Relaxed structures from a DFT study of the reaction O-H* + InMe3 → O-InMe2* + CH4 (first ligand exchange) on hydroxylated hexagonal La2O3(0001), with 10.0 OH per nm²

They can include metastable forms and reference structures, such as a clean host or a free molecule. Learned potentials proposed many of the starting structures, and made any amorphous part.

A slab (C3H21InLa36O60), relaxed in r2SCAN+rVV10 with the first 45 atoms held:
121
Lattice="11.7859 0 0 -5.893 10.2069 0 0 0 27.5" pbc="T T F"
O 1.963 1.134 6
O 5.891 1.134 6
O 9.82 1.134 6
O -0.001 4.536 6
O 3.927 4.536 6
O 7.856 4.536 6
O -1.966 7.938 6
O 1.963 7.938 6
O 5.891 7.938 6
La -0.001 2.267 6.603
La 3.928 2.267 6.603
La 7.856 2.267 6.603
La -1.965 5.67 6.603
La 1.963 5.67 6.603
La 5.892 5.67 6.603
La -3.93 9.072 6.603
La -0.001 9.072 6.603
La 3.928 9.072 6.603
O 3.926 0 8.106
O 7.855 0 8.106
O 11.784 0 8.106
O 1.962 3.402 8.106
O 5.891 3.402 8.106
O 9.82 3.402 8.106
O -0.002 6.805 8.106
O 3.926 6.805 8.106
O 7.855 6.805 8.106
La 1.96 1.131 9.585
La 5.888 1.131 9.585
La 9.817 1.131 9.585
La -0.005 4.533 9.585
La 3.924 4.533 9.585
La 7.853 4.533 9.585
La -1.969 7.936 9.585
La 1.96 7.936 9.585
La 5.888 7.936 9.585
O -0.004 2.265 10.241
O 3.924 2.265 10.241
O 7.853 2.265 10.241
O -1.968 5.668 10.241
O 1.96 5.668 10.241
O 5.889 5.668 10.241
O -3.933 9.07 10.241
O -0.004 9.07 10.241
O 3.924 9.07 10.241
O 5.899 1.042 12.016
O 1.892 1.183 12.038
O 9.879 1.169 12.034
O 5.896 7.936 11.959
O 4.003 4.573 12.083
O 7.803 4.569 12.101
O -1.951 7.902 12.136
O 1.898 7.877 12.127
O -0.012 4.559 12.27
La 3.925 2.22 12.687
La 7.869 2.217 12.675
La 2.055 5.627 12.744
La 5.893 5.786 12.732
La -4.002 9.121 12.748
La -0.014 9.067 12.67
La 3.959 9.085 12.73
La -0.002 2.237 12.809
La -2.055 5.638 12.762
O 5.932 2.765 14.22
O 5.724 9.903 14.204
O 9.282 3.184 14.328
O 2.594 3.259 14.338
O 4.023 7.149 14.287
O -4.045 7.33 14.334
O 8.146 0.097 14.421
O 3.645 0.258 14.406
H 5.912 3.65 14.669
O -0.062 8.654 15.024
O 1.649 5.874 15.115
O 5.953 5.19 15.211
O -1.767 5.801 15.159
O 0.106 2.368 15.346
La 9.873 1.29 15.701
La 5.879 0.779 15.76
La 3.726 4.728 15.799
La 5.865 7.809 15.759
La 2.067 8.024 15.841
La 2.179 1.431 15.894
La 8.095 4.539 15.908
La -2.148 7.995 15.889
La -0.004 4.629 16.149
O 7.648 2.184 16.729
O 4.43 2.551 16.729
O 4.075 9.375 16.843
O -4.457 9.48 16.78
O 3.886 6.629 17.245
O 7.864 6.63 17.228
O -0.102 6.971 17.341
O -1.788 10.012 17.326
O -1.832 3.604 17.383
O 1.919 3.642 17.377
H -3.999 9.374 17.62
O 1.083 9.587 17.608
H 7.772 2.036 17.674
H 4.311 2.37 17.667
H 0.385 8.908 17.691
H 4.003 9.141 17.774
H 7.842 6.676 18.187
H 3.793 6.755 18.194
H -1.462 10.057 18.231
H 9.783 3.311 18.283
H 2.136 3.68 18.312
H -0.12 6.879 18.3
H 9.66 1.315 18.972
H 2.218 7.169 19.506
H 8.355 2.369 19.595
C 8.873 1.414 19.726
In 1.641 9.873 19.727
H 3.741 8.025 19.865
H 5.049 0.843 20.128
C 2.673 7.966 20.101
H -1.026 9.289 20.272
C -0.384 10.139 20.523
H 9.37 1.456 20.698
H 2.594 7.679 21.152
H 5.514 0.021 21.611

A slab (C3H21InLa36O60), relaxed in r2SCAN+rVV10 with the first 45 atoms held:
121
Lattice="11.7859 0 0 -5.893 10.2069 0 0 0 27.5" pbc="T T F"
O 1.963 1.134 6
O 5.891 1.134 6
O 9.82 1.134 6
O -0.001 4.536 6
O 3.927 4.536 6
O 7.856 4.536 6
O -1.966 7.938 6
O 1.963 7.938 6
O 5.891 7.938 6
La -0.001 2.267 6.603
La 3.928 2.267 6.603
La 7.856 2.267 6.603
La -1.965 5.67 6.603
La 1.963 5.67 6.603
La 5.892 5.67 6.603
La -3.93 9.072 6.603
La -0.001 9.072 6.603
La 3.928 9.072 6.603
O 3.926 0 8.106
O 7.855 0 8.106
O 11.784 0 8.106
O 1.962 3.402 8.106
O 5.891 3.402 8.106
O 9.82 3.402 8.106
O -0.002 6.805 8.106
O 3.926 6.805 8.106
O 7.855 6.805 8.106
La 1.96 1.131 9.585
La 5.888 1.131 9.585
La 9.817 1.131 9.585
La -0.005 4.533 9.585
La 3.924 4.533 9.585
La 7.853 4.533 9.585
La -1.969 7.936 9.585
La 1.96 7.936 9.585
La 5.888 7.936 9.585
O -0.004 2.265 10.241
O 3.924 2.265 10.241
O 7.853 2.265 10.241
O -1.968 5.668 10.241
O 1.96 5.668 10.241
O 5.889 5.668 10.241
O -3.933 9.07 10.241
O -0.004 9.07 10.241
O 3.924 9.07 10.241
O 5.897 1.045 12.014
O 1.894 1.181 12.037
O 9.881 1.171 12.035
O 5.894 7.931 11.96
O 3.999 4.575 12.082
O 7.803 4.572 12.101
O -1.949 7.901 12.135
O 1.901 7.879 12.13
O -0.011 4.557 12.263
La 3.923 2.221 12.686
La 7.869 2.218 12.675
La 2.05 5.625 12.742
La 5.893 5.782 12.731
La -0.014 9.07 12.666
La 3.963 9.09 12.731
La 0.001 2.233 12.814
La -2.051 5.639 12.76
La -4.004 9.12 12.751
O 5.93 2.777 14.207
O 5.75 9.908 14.18
O 9.282 3.198 14.327
O 2.588 3.258 14.338
O 4.018 7.158 14.299
O -4.043 7.311 14.333
O 8.134 0.124 14.415
O 3.648 0.26 14.41
H 5.902 3.651 14.675
O -0.063 8.66 15.018
O 1.642 5.869 15.113
O 5.94 5.199 15.225
O -1.756 5.811 15.16
O 0.094 2.374 15.359
La 5.873 0.783 15.75
La 9.854 1.315 15.712
La 3.713 4.731 15.804
La 5.867 7.808 15.757
La 2.064 8.024 15.831
La 2.172 1.434 15.898
La 8.09 4.569 15.888
La -2.139 8.001 15.894
La -0.005 4.636 16.164
O 7.639 2.209 16.713
O 4.408 2.546 16.708
O 4.082 9.354 16.77
O -4.45 9.476 16.775
O 7.868 6.634 17.235
O 3.845 6.626 17.277
O -0.088 6.977 17.34
O -1.785 10.002 17.337
O -1.858 3.61 17.402
O 1.909 3.645 17.385
H -3.994 9.369 17.617
O 1.103 9.594 17.595
H 7.722 2.153 17.672
H 4.371 2.4 17.66
H 0.431 8.893 17.71
H 3.977 9.268 17.723
H 7.856 6.675 18.195
H 3.796 6.75 18.228
H -1.433 10.103 18.227
H 9.805 3.413 18.334
H 2.166 3.65 18.31
H -0.078 6.916 18.301
H 9.728 1.249 18.814
H 6.075 2.552 19.019
In 7.304 0.085 19.666
C 9.428 0.667 19.692
H 4.861 1.47 19.727
C 5.905 1.795 19.79
H 4.207 10.014 19.761
H 1.367 7.589 20.244
H -0.28 8.231 20.381
H 9.621 1.291 20.568
C 0.77 8.427 20.615
H 6.024 2.285 20.759
H 0.865 8.449 21.702

A slab (C3H21InLa36O60), relaxed in r2SCAN+rVV10 with the first 45 atoms held:
121
Lattice="11.7859 0 0 -5.893 10.2069 0 0 0 27.5" pbc="T T F"
O 1.963 1.134 6
O 5.891 1.134 6
O 9.82 1.134 6
O -0.001 4.536 6
O 3.927 4.536 6
O 7.856 4.536 6
O -1.966 7.938 6
O 1.963 7.938 6
O 5.891 7.938 6
La -0.001 2.267 6.603
La 3.928 2.267 6.603
La 7.856 2.267 6.603
La -1.965 5.67 6.603
La 1.963 5.67 6.603
La 5.892 5.67 6.603
La -3.93 9.072 6.603
La -0.001 9.072 6.603
La 3.928 9.072 6.603
O 3.926 0 8.106
O 7.855 0 8.106
O 11.784 0 8.106
O 1.962 3.402 8.106
O 5.891 3.402 8.106
O 9.82 3.402 8.106
O -0.002 6.805 8.106
O 3.926 6.805 8.106
O 7.855 6.805 8.106
La 1.96 1.131 9.585
La 5.888 1.131 9.585
La 9.817 1.131 9.585
La -0.005 4.533 9.585
La 3.924 4.533 9.585
La 7.853 4.533 9.585
La -1.969 7.936 9.585
La 1.96 7.936 9.585
La 5.888 7.936 9.585
O -0.004 2.265 10.241
O 3.924 2.265 10.241
O 7.853 2.265 10.241
O -1.968 5.668 10.241
O 1.96 5.668 10.241
O 5.889 5.668 10.241
O -3.933 9.07 10.241
O -0.004 9.07 10.241
O 3.924 9.07 10.241
O 5.884 1.047 12.019
O 1.892 1.166 12.037
O 9.884 1.171 12.043
O 5.888 7.927 11.957
O 3.977 4.571 12.091
O 7.791 4.576 12.085
O -1.921 7.891 12.124
O 1.929 7.904 12.13
O -0.002 4.559 12.258
La 3.906 2.22 12.673
La 7.861 2.225 12.68
La 5.884 5.777 12.728
La -3.979 9.089 12.749
La -0.002 9.07 12.664
La -0.003 2.239 12.803
La -2.056 5.638 12.751
La 2.047 5.645 12.75
La 3.99 9.101 12.75
O 5.864 2.811 14.184
O 5.948 9.863 14.183
O 2.51 3.21 14.329
O 9.232 3.252 14.327
O -4.036 7.184 14.314
O 4.039 7.217 14.296
O 3.644 0.2 14.421
O 8.113 0.258 14.426
H 5.886 3.673 14.673
O 0.009 8.692 15.022
O 1.708 5.83 15.132
O -1.678 5.865 15.127
O 5.876 5.201 15.245
O -0.04 2.349 15.349
La 5.884 0.814 15.71
La 5.891 7.806 15.727
La 2.003 1.355 15.769
La 9.686 1.421 15.831
La 3.692 4.641 15.84
La 8.081 4.703 15.823
La -2.042 8.018 15.93
La 2.071 7.994 15.921
La -0.004 4.634 16.159
O 4.238 2.348 16.713
O 7.481 2.423 16.685
O 4.169 9.363 16.674
O -4.224 9.406 16.84
O 3.874 6.597 17.269
O 7.924 6.658 17.291
O 0.049 6.882 17.286
O 1.862 3.552 17.375
O -1.907 3.657 17.372
O -1.249 9.716 17.522
H 7.451 2.355 17.648
H 4.092 9.324 17.634
O 1.408 9.775 17.576
H 4.146 2.348 17.67
H -4.111 9.054 17.728
H 0.482 9.54 17.821
H 7.946 6.568 18.248
H 3.849 6.69 18.225
H 0.029 7.172 18.203
H -1.73 10.154 18.227
H 1.959 3.53 18.33
H 9.661 3.503 18.296
H 10.511 1.367 18.622
H 5.872 2.007 19.222
C 10.177 0.695 19.42
H 4.92 10.012 19.393
In 8.009 0.245 19.557
H 7.279 2.997 19.643
C 6.768 2.05 19.848
H 1.998 7.759 20.113
H 10.406 1.211 20.358
H 0.483 8.509 20.63
C 1.569 8.626 20.623
H 6.437 2.089 20.888
H 1.915 8.612 21.658

A slab (C3H21InLa36O60), relaxed in r2SCAN+rVV10 with the first 45 atoms held:
121
Lattice="11.7859 0 0 -5.893 10.2069 0 0 0 27.5" pbc="T T F"
O 1.963 1.134 6
O 5.892 1.134 6
O 9.82 1.134 6
O -0.001 4.536 6
O 3.927 4.536 6
O 7.856 4.536 6
O -1.966 7.938 6
O 1.963 7.938 6
O 5.892 7.938 6
La -0.001 2.267 6.603
La 3.928 2.267 6.603
La 7.856 2.267 6.603
La -1.965 5.67 6.603
La 1.963 5.67 6.603
La 5.892 5.67 6.603
La -3.93 9.072 6.603
La -0.001 9.072 6.603
La 3.928 9.072 6.603
O 3.926 0 8.106
O 7.855 0 8.106
O 11.784 0 8.106
O 1.962 3.402 8.106
O 5.891 3.402 8.106
O 9.82 3.402 8.106
O -0.002 6.805 8.106
O 3.926 6.805 8.106
O 7.855 6.805 8.106
La 1.96 1.131 9.585
La 5.888 1.131 9.585
La 9.817 1.131 9.585
La -0.005 4.533 9.585
La 3.924 4.533 9.585
La 7.853 4.533 9.585
La -1.969 7.936 9.585
La 1.96 7.936 9.585
La 5.888 7.936 9.585
O -0.004 2.265 10.241
O 3.924 2.265 10.241
O 7.853 2.265 10.241
O -1.968 5.668 10.241
O 1.96 5.668 10.241
O 5.889 5.668 10.241
O -3.933 9.07 10.241
O -0.004 9.07 10.241
O 3.924 9.07 10.241
O 5.899 1.042 12.016
O 1.893 1.182 12.039
O 9.879 1.169 12.035
O 5.895 7.935 11.959
O 4.002 4.572 12.083
O 7.804 4.569 12.101
O -1.951 7.903 12.137
O 1.898 7.878 12.127
O -0.01 4.56 12.269
La 3.925 2.22 12.687
La 7.869 2.217 12.675
La 2.056 5.628 12.745
La 5.893 5.786 12.732
La -4.002 9.12 12.747
La -0.013 9.068 12.67
La 3.959 9.086 12.731
La -0.001 2.237 12.808
La -2.054 5.639 12.761
O 5.932 2.763 14.219
O 5.729 9.903 14.202
O 9.282 3.184 14.329
O 2.594 3.257 14.338
O 4.021 7.151 14.287
O -4.047 7.326 14.333
O 8.144 0.1 14.421
O 3.646 0.256 14.408
H 5.91 3.647 14.67
O -0.061 8.654 15.026
O 1.649 5.872 15.118
O 5.95 5.189 15.211
O -1.766 5.802 15.158
O 0.104 2.368 15.347
La 9.87 1.293 15.702
La 5.879 0.777 15.76
La 3.726 4.725 15.802
La 5.864 7.808 15.758
La 2.066 8.021 15.844
La 2.176 1.428 15.893
La 8.093 4.542 15.903
La -2.147 7.997 15.891
La -0.006 4.628 16.149
O 7.646 2.187 16.728
O 4.427 2.547 16.729
O 4.076 9.374 16.842
O -4.453 9.477 16.778
O 3.889 6.628 17.246
O 7.863 6.629 17.226
O -0.1 6.975 17.342
O -1.785 10.009 17.332
O -1.835 3.611 17.385
O 1.917 3.642 17.376
H -3.998 9.369 17.621
O 1.089 9.589 17.612
H 7.768 2.041 17.673
H 4.311 2.363 17.667
H 0.389 8.911 17.697
H 4.001 9.14 17.773
H 7.845 6.673 18.186
H 3.805 6.76 18.195
H -1.46 10.046 18.237
H 9.77 3.326 18.285
H 2.129 3.665 18.313
H -0.117 6.88 18.3
H 9.642 1.369 19.011
H 8.295 2.398 19.584
H 2.289 7.182 19.557
C 8.831 1.457 19.741
In 1.65 9.879 19.729
H 3.804 8.087 19.821
C 2.749 8.01 20.105
H 5.027 0.77 20.183
H -0.996 9.207 20.254
C -0.378 10.064 20.538
H 9.298 1.523 20.727
H 2.724 7.755 21.166
H -0.371 10.106 21.629

A slab (C2H17InLa36O60), relaxed in r2SCAN+rVV10 with the first 45 atoms held:
116
Lattice="11.7859 0 0 -5.893 10.2069 0 0 0 27.5" pbc="T T F"
O 1.963 1.134 6
O 5.891 1.134 6
O 9.82 1.134 6
O -0.001 4.536 6
O 3.927 4.536 6
O 7.856 4.536 6
O -1.966 7.938 6
O 1.963 7.938 6
O 5.891 7.938 6
La -0.001 2.267 6.603
La 3.928 2.267 6.603
La 7.856 2.267 6.603
La -1.965 5.67 6.603
La 1.963 5.67 6.603
La 5.892 5.67 6.603
La -3.93 9.072 6.603
La -0.001 9.072 6.603
La 3.928 9.072 6.603
O 3.926 0 8.106
O 7.855 0 8.106
O 11.784 0 8.106
O 1.962 3.402 8.106
O 5.891 3.402 8.106
O 9.82 3.402 8.106
O -0.002 6.805 8.106
O 3.926 6.805 8.106
O 7.855 6.805 8.106
La 1.96 1.131 9.585
La 5.888 1.131 9.585
La 9.817 1.131 9.585
La -0.005 4.533 9.585
La 3.924 4.533 9.585
La 7.853 4.533 9.585
La -1.969 7.936 9.585
La 1.96 7.936 9.585
La 5.888 7.936 9.585
O -0.004 2.265 10.241
O 3.924 2.265 10.241
O 7.853 2.265 10.241
O -1.968 5.668 10.241
O 1.96 5.668 10.241
O 5.889 5.668 10.241
O -3.933 9.07 10.241
O -0.004 9.07 10.241
O 3.924 9.07 10.241
O 1.882 1.147 12.029
O 5.875 1.063 12.005
O 9.898 1.188 12.034
O 5.893 7.93 11.958
O 3.966 4.574 12.121
O 7.786 4.56 12.092
O -1.891 7.872 12.113
O 1.933 7.919 12.139
O -0.017 4.549 12.228
La 3.886 2.217 12.662
La 7.858 2.203 12.701
La -2.06 5.633 12.742
La 2.017 5.646 12.742
La 5.888 5.778 12.717
La -3.943 9.051 12.715
La -0.001 9.1 12.686
La 3.988 9.122 12.748
La 0.004 2.255 12.804
O 5.8 2.788 14.216
O 2.327 3.198 14.229
O -5.693 9.877 14.211
O 3.654 0.115 14.34
O -3.988 7.097 14.297
O 4.057 7.284 14.295
O 8.201 0.232 14.381
O 9.21 3.232 14.358
H 5.892 3.666 14.669
O 0.033 8.751 15.043
O -1.583 5.838 15.124
O 1.724 5.84 15.124
O 5.855 5.2 15.212
La 1.882 1.15 15.586
O -0.104 2.325 15.552
La 3.683 4.556 15.741
La 5.904 7.778 15.722
La 8.084 4.753 15.784
La 5.735 0.862 15.863
La 9.545 1.431 15.941
La -1.965 7.984 15.935
La 2.108 8.044 15.885
La 0.032 4.611 16.179
O 3.824 2.265 16.664
O 7.29 2.596 16.727
O 4.38 9.44 16.746
O -4.083 9.304 16.82
O 3.924 6.614 17.167
O 7.943 6.628 17.334
O 0.133 6.889 17.312
O 1.678 10.022 17.345
O -1.961 3.696 17.397
H 4.004 9.305 17.623
O -1.205 9.68 17.597
H 7.411 2.427 17.668
H -4.078 8.875 17.68
O 2.057 4.217 17.793
H -1.988 10.058 18.009
H 4.062 6.568 18.117
H -0.016 7.353 18.142
H 1.053 9.864 18.064
H 2.057 5.078 18.232
H -2.161 3.769 18.334
H 7.96 6.478 18.283
H 5.515 4.434 18.551
In 3.404 2.707 18.675
H 1.25 1.007 18.812
C 5.064 3.908 19.397
C 2.046 1.247 19.52
H 2.557 0.322 19.79
H 5.83 3.28 19.856
H 4.741 4.643 20.137
H 1.589 1.658 20.421

A slab (C2H17InLa36O60), relaxed in r2SCAN+rVV10 with the first 45 atoms held:
116
Lattice="11.7859 0 0 -5.893 10.2069 0 0 0 27.5" pbc="T T F"
O 1.963 1.134 6
O 5.891 1.134 6
O 9.82 1.134 6
O -0.001 4.536 6
O 3.927 4.536 6
O 7.856 4.536 6
O -1.966 7.938 6
O 1.963 7.938 6
O 5.891 7.938 6
La -0.001 2.267 6.603
La 3.928 2.267 6.603
La 7.856 2.267 6.603
La -1.965 5.67 6.603
La 1.963 5.67 6.603
La 5.892 5.67 6.603
La -3.93 9.072 6.603
La -0.001 9.072 6.603
La 3.928 9.072 6.603
O 3.926 0 8.106
O 7.855 0 8.106
O 11.784 0 8.106
O 1.962 3.402 8.106
O 5.891 3.402 8.106
O 9.82 3.402 8.106
O -0.002 6.805 8.106
O 3.926 6.805 8.106
O 7.855 6.805 8.106
La 1.96 1.131 9.585
La 5.888 1.131 9.585
La 9.817 1.131 9.585
La -0.005 4.533 9.585
La 3.924 4.533 9.585
La 7.853 4.533 9.585
La -1.969 7.936 9.585
La 1.96 7.936 9.585
La 5.888 7.936 9.585
O -0.004 2.265 10.241
O 3.924 2.265 10.241
O 7.853 2.265 10.241
O -1.968 5.668 10.241
O 1.96 5.668 10.241
O 5.889 5.668 10.241
O -3.933 9.07 10.241
O -0.004 9.07 10.241
O 3.924 9.07 10.241
O 1.881 1.148 12.031
O 5.876 1.061 12.005
O 9.897 1.188 12.034
O 5.893 7.931 11.957
O 3.968 4.573 12.118
O 7.787 4.561 12.093
O -1.892 7.872 12.112
O 1.933 7.918 12.139
O -0.017 4.549 12.229
La 3.887 2.217 12.662
La 7.857 2.203 12.701
La -2.059 5.634 12.743
La 2.018 5.645 12.743
La 5.887 5.779 12.717
La -3.943 9.052 12.715
La -0.001 9.099 12.687
La 3.988 9.121 12.748
La 0.002 2.256 12.805
O 5.801 2.784 14.216
O 2.331 3.201 14.229
O -5.695 9.877 14.212
O 3.655 0.115 14.34
O -3.987 7.1 14.297
O 4.056 7.283 14.295
O 8.199 0.231 14.383
O 9.211 3.231 14.356
H 5.892 3.663 14.667
O 0.033 8.748 15.044
O -1.584 5.837 15.127
O 1.723 5.841 15.125
O 5.856 5.198 15.208
O -0.103 2.328 15.546
La 1.884 1.153 15.583
La 3.684 4.556 15.742
La 5.906 7.779 15.723
La 8.084 4.75 15.783
La 5.736 0.86 15.863
La 9.549 1.43 15.938
La -1.966 7.982 15.94
La 2.108 8.043 15.887
La 0.033 4.613 16.181
O 3.822 2.264 16.665
O 7.29 2.593 16.727
O -4.08 9.305 16.818
O 4.386 9.443 16.752
O 3.929 6.614 17.168
O 7.934 6.623 17.332
O 0.135 6.888 17.314
O 1.676 10.021 17.346
O -1.959 3.691 17.395
H 4.017 9.307 17.632
O -1.204 9.679 17.601
H 7.415 2.419 17.666
H -4.083 8.9 17.69
O 2.06 4.22 17.797
H -1.987 10.058 18.011
H 4.069 6.562 18.118
H -0.012 7.356 18.142
H 1.052 9.866 18.066
H 2.056 5.079 18.238
H -2.172 3.763 18.328
H 7.939 6.473 18.281
H 5.526 4.411 18.549
In 3.403 2.703 18.676
H 1.264 0.978 18.793
C 5.072 3.89 19.397
C 2.038 1.245 19.516
H 2.551 0.333 19.824
H 5.834 3.256 19.855
H 4.756 4.628 20.136
H 1.549 1.672 20.393

A slab (C2H17InLa36O60), relaxed in r2SCAN+rVV10 with the first 45 atoms held:
116
Lattice="11.7859 0 0 -5.893 10.2069 0 0 0 27.5" pbc="T T F"
O 1.963 1.134 6
O 5.891 1.134 6
O 9.82 1.134 6
O -0.001 4.536 6
O 3.927 4.536 6
O 7.856 4.536 6
O -1.966 7.938 6
O 1.963 7.938 6
O 5.891 7.938 6
La -0.001 2.267 6.603
La 3.928 2.267 6.603
La 7.856 2.267 6.603
La -1.965 5.67 6.603
La 1.963 5.67 6.603
La 5.892 5.67 6.603
La -3.93 9.072 6.603
La -0.001 9.072 6.603
La 3.928 9.072 6.603
O 3.926 0 8.106
O 7.855 0 8.106
O 11.784 0 8.106
O 1.962 3.402 8.106
O 5.891 3.402 8.106
O 9.82 3.402 8.106
O -0.002 6.805 8.106
O 3.926 6.805 8.106
O 7.855 6.805 8.106
La 1.96 1.131 9.585
La 5.888 1.131 9.585
La 9.817 1.131 9.585
La -0.005 4.533 9.585
La 3.924 4.533 9.585
La 7.853 4.533 9.585
La -1.969 7.936 9.585
La 1.96 7.936 9.585
La 5.888 7.936 9.585
O -0.004 2.265 10.241
O 3.924 2.265 10.241
O 7.853 2.265 10.241
O -1.968 5.668 10.241
O 1.96 5.668 10.241
O 5.889 5.668 10.241
O -3.933 9.07 10.241
O -0.004 9.07 10.241
O 3.924 9.07 10.241
O 5.888 1.039 12.01
O 1.893 1.164 12.045
O 9.881 1.174 12.043
O 5.889 7.947 11.96
O 3.995 4.564 12.104
O 7.783 4.575 12.093
O -1.934 7.889 12.135
O 1.926 7.895 12.131
O -0.002 4.564 12.25
La 3.919 2.21 12.674
La 7.856 2.223 12.684
La 2.056 5.635 12.739
La -0.006 9.066 12.667
La 3.977 9.102 12.738
La -0.003 2.248 12.79
La -2.059 5.626 12.751
La 5.889 5.802 12.752
La -3.983 9.088 12.759
O 5.87 2.732 14.232
O 5.89 9.907 14.245
O 2.533 3.192 14.323
O 9.229 3.244 14.315
O -4.067 7.245 14.346
O 4.058 7.229 14.289
O 3.634 0.165 14.431
O 8.13 0.194 14.412
H 5.9 3.625 14.67
O 0.01 8.678 15.02
O 1.733 5.817 15.109
O -1.702 5.853 15.126
O 5.897 5.148 15.21
O -0.01 2.377 15.316
La 5.906 0.768 15.768
La 2.003 1.345 15.751
La 9.77 1.325 15.763
La 3.718 4.604 15.824
La 8.09 4.654 15.849
La 5.833 7.875 15.789
La -2.063 8.011 15.907
La 2.096 7.98 15.872
La 0.007 4.641 16.147
O 4.238 2.304 16.736
O 7.548 2.34 16.721
O 4.11 9.381 16.815
O -4.195 9.441 16.909
O 3.933 6.545 17.204
O 7.903 6.666 17.293
O 0.096 6.86 17.275
O 1.864 3.538 17.371
O -1.882 3.682 17.359
O -1.219 9.664 17.561
H 7.653 2.17 17.663
H 4.106 2.3 17.689
H -4.123 8.966 17.743
O 1.445 9.74 17.651
H 3.876 6.744 18.142
H 0.573 9.56 18.052
H -1.9 10.098 18.08
H 7.961 6.545 18.245
H -0.001 7.237 18.154
H 9.767 3.484 18.288
H 1.985 3.567 18.323
In 3.313 9.575 18.741
H 10.623 1.744 19.073
C 9.771 1.301 19.593
H 8.937 2.009 19.58
H 2.381 7.11 19.592
C 3.1 7.817 20.013
H 4.047 7.299 20.185
H 10.054 1.15 20.636
H 2.726 8.14 20.986

A slab (C2H17InLa36O60), relaxed in r2SCAN+rVV10 with the first 45 atoms held:
116
Lattice="11.7859 0 0 -5.893 10.2069 0 0 0 27.5" pbc="T T F"
O 1.963 1.134 6
O 5.892 1.134 6
O 9.82 1.134 6
O -0.001 4.536 6
O 3.927 4.536 6
O 7.856 4.536 6
O -1.966 7.938 6
O 1.963 7.938 6
O 5.892 7.938 6
La -0.001 2.267 6.603
La 3.928 2.267 6.603
La 7.856 2.267 6.603
La -1.965 5.67 6.603
La 1.963 5.67 6.603
La 5.892 5.67 6.603
La -3.93 9.072 6.603
La -0.001 9.072 6.603
La 3.928 9.072 6.603
O 3.926 0 8.106
O 7.855 0 8.106
O 11.784 0 8.106
O 1.962 3.402 8.106
O 5.891 3.402 8.106
O 9.82 3.402 8.106
O -0.002 6.805 8.106
O 3.926 6.805 8.106
O 7.855 6.805 8.106
La 1.96 1.131 9.585
La 5.888 1.131 9.585
La 9.817 1.131 9.585
La -0.005 4.533 9.585
La 3.924 4.533 9.585
La 7.853 4.533 9.585
La -1.969 7.936 9.585
La 1.96 7.936 9.585
La 5.888 7.936 9.585
O -0.004 2.265 10.241
O 3.924 2.265 10.241
O 7.853 2.265 10.241
O -1.968 5.668 10.241
O 1.96 5.668 10.241
O 5.889 5.668 10.241
O -3.933 9.07 10.241
O -0.004 9.07 10.241
O 3.924 9.07 10.241
O 5.888 1.039 12.007
O 1.893 1.165 12.045
O 9.881 1.173 12.042
O 5.889 7.948 11.959
O 3.996 4.565 12.101
O 7.784 4.576 12.093
O -1.936 7.89 12.136
O 1.924 7.894 12.131
O -0.002 4.564 12.249
La 3.92 2.209 12.673
La 7.857 2.223 12.683
La 2.057 5.633 12.739
La -0.006 9.066 12.667
La 3.974 9.1 12.74
La -0.005 2.249 12.79
La -2.058 5.626 12.751
La 5.889 5.802 12.752
La -3.985 9.091 12.759
O 5.874 2.731 14.23
O 5.874 9.909 14.248
O 2.54 3.197 14.323
O 9.233 3.24 14.313
O 4.059 7.22 14.289
O 3.634 0.172 14.431
O 8.13 0.187 14.409
O -4.068 7.263 14.353
H 5.904 3.624 14.668
O 0.005 8.676 15.019
O -1.708 5.849 15.129
O 1.728 5.818 15.108
O 5.906 5.148 15.208
O -0.001 2.381 15.313
La 5.905 0.765 15.766
La 9.779 1.317 15.755
La 2.011 1.356 15.755
La 3.724 4.611 15.82
La 5.833 7.875 15.793
La 8.093 4.644 15.855
La -2.072 8.01 15.906
La 2.09 7.979 15.872
La 0.006 4.641 16.15
O 4.248 2.311 16.738
O 7.553 2.33 16.72
O 4.104 9.385 16.828
O -4.198 9.443 16.905
O 3.933 6.546 17.206
O 7.901 6.66 17.292
O 0.095 6.86 17.278
O 1.869 3.541 17.367
O -1.876 3.666 17.361
O -1.229 9.666 17.559
O 1.431 9.733 17.649
H 7.661 2.151 17.66
H 4.118 2.312 17.691
H -4.12 8.995 17.753
H 0.555 9.554 18.047
H 3.872 6.757 18.14
H -1.903 10.107 18.081
H 7.963 6.55 18.245
H 0.001 7.237 18.156
H 9.764 3.46 18.287
H 2 3.577 18.318
In 3.293 9.579 18.747
H 10.585 1.746 19.158
C 9.705 1.303 19.63
H 8.874 2.011 19.576
H 2.372 7.109 19.599
C 3.095 7.814 20.014
H 4.043 7.296 20.176
H 9.933 1.148 20.686
H 2.732 8.136 20.992
